First-principles data

DFT (PBE) run on GaAlAsSb in Pmm2, Ti substituting for Al, under -3% of biaxial strain in the (001) plane ({001} on the underlying tetragonal axes), 12.5% Ti finished: net spin moment of the cell = 0.966 μB, largest spin moment on one atom = 0.613 μB